Calculated properties

1. VSe2O6 in P4cc, #103: r²SCAN+U+rVV10 compression modulus 48 GPa
2. Fe4Rh3Pd (110) in Im-3m, #229: r²SCAN surface energy per unit area 1.94 J/m^2
3. VPt2Sb3 in P63/mmc, #194: r²SCAN+rVV10 V/N 20.7 Å3/atom
4. Ca3Co5AlSi6 in Pmm2: r²SCAN V/N 15.2 Å3/atom
5. AgBi3 in P21/m, #11: r²SCAN+rVV10 magnetic moment per atom 0.00 μB per atom
6. Li7Ni2N3 in P-3m1, #164: r²SCAN computed direct gap E_g^dir 0.28 eV
7. Fe3Ge in Pm-3m, #221: GGA-PBEsol compression modulus 212 GPa
8. Cd4O3Te in P-43m, #215: r²SCAN formation energy -0.86 eV/atom
9. BeAs2O6 in C2: HSE computed direct gap E_g^dir 5.30 eV
10. LaMn2 in P4/nmm: r²SCAN+rVV10 formation energy 0.13 eV/atom
11. PrH3 in P213, #198: r²SCAN formation energy -0.61 eV/atom
12. V3SiO6 in I41/amd, #141: HSE average altermagnetic spin splitting (HSE06) 0.002 eV
13. V4O5 in I4/m, #87: HSE magnetic moment per atom 0.00 μB per atom
14. Fe5Pt2 in R-3m, #166: r²SCAN mass per unit volume 12.09 g/cc, energy relative to the most stable decomposition products 33 meV per atom, cohesion energy 5.15 eV/atom, total density of states (TDOS) at E_F 0.57 per eV per atom
15. WPt3 (112) in I4/mmm, #139: r²SCAN surface energy per unit area 2.05 J/m^2
16. Li3WO4(OH) in P1, #1: r²SCAN modulus of rigidity 41 GPa, modulus of elasticity in tension 102 GPa
17. CaTiSe2 in R-3m, #166: r²SCAN mass per unit volume 4.55 g/cc, energy relative to the most stable decomposition products 104 meV per atom, cohesion energy 4.65 eV/atom
18. ScW2N5 in P-3, #147: r²SCAN V/N 15.1 Å3/atom
19. Cs4Mn3(AsF6)F9 in P21/m, #11: r²SCAN+U formation energy -2.86 eV/atom
20. NiFe2O4 in I212121, #24: r²SCAN+U formation energy -1.58 eV/atom [experimental value: NiFe2O4 (Fd-3m): formation enthalpy -1084 kJ/mol (298 K)]
21. V4N3 in Pbam, #55: r²SCAN mass per unit volume 6.16 g/cc, energy relative to the most stable decomposition products 150 meV per atom, cohesion energy 5.82 eV/atom, total density of states (TDOS) at E_F 0.32 per eV per atom
22. HoCdMnScO6 in P-1: r²SCAN+U (remark: 4f moments left out) magnetic moment per atom 0.00 μB per atom
23. CaY2O4 (321) in I-42d, #122: r²SCAN surface energy per unit area 1.32 J/m^2
24. Pd2SnRuTe6 in P21/c, #14: r²SCAN+rVV10 mass per unit volume 8.22 g/cc, energy relative to the most stable decomposition products 71 meV per atom, cohesion energy 3.72 eV/atom, total density of states (TDOS) at E_F 0.37 per eV per atom